Calculated properties

When SiO2–SrO–Al2O3 glass (55.6 mol% SiO2, 37.4 mol% SrO, 7 mol% Al2O3) is calculated with r²SCAN with HSE06's shift (remark: a learned potential made the glass), the computed Tauc gap is 6.07 eV and the refractive index at 633 nm is 1.600.

When TiO2-TeO2 glass (molar ratio 75:25) is calculated with r²SCAN with HSE06's shift (remark: a learned potential made the glass), the computed Tauc gap is 3.79 eV and the refractive index at 633 nm is 2.326.